Calculated properties

[harmonic transition-state theory on rev-vdW-DF2] cyclo[C(CC)CCC(CH2)CHCH]* + * → cyclo[C(CC)CCC(CH)CHCH]* + H* over Ru(10-15) (remark: this method missed its lab check on barriers): log10 of the forward rate constant in s⁻¹ (200 °C) = 6.0, log10 of the forward rate constant in s⁻¹ (300 °C) = 7.2, log10 of the forward rate constant in s⁻¹ (400 °C) = 8.1, log10 of the backward rate constant in s⁻¹ (300 °C, per site at unit coverages) = 8.2
[harmonic transition-state theory on r2SCAN+rVV10//rev-vdW-DF2] surface reaction N2H4* + I* ⟶ NH2NH* + HI* on the Mo(111) slab (remark: the same calculation in rev-vdW-DF2 missed its lab check on barriers): log10 of the forward rate constant in s⁻¹ (200 °C, per site at unit coverages) = -11.2, log10 of the forward rate constant in s⁻¹ (300 °C, per site at unit coverages) = -6.7, log10 of the forward rate constant in s⁻¹ (400 °C, per site at unit coverages) = -3.5, log10 of the backward rate constant in s⁻¹ (300 °C, per site at unit coverages) = 4.0
[harmonic transition-state theory on rev-vdW-DF2] cyclo[CCHCHCHCHCH]* + * → cyclo[CCCHCHCHCH]* + H* over Rh(211) (remark: this method missed its lab check on barriers): log10 of the forward rate constant in s⁻¹ (200 °C) = 6.4, log10 of the forward rate constant in s⁻¹ (300 °C) = 7.6, log10 of the forward rate constant in s⁻¹ (400 °C) = 8.4, log10 of the backward rate constant in s⁻¹ (300 °C, per site at unit coverages) = 7.6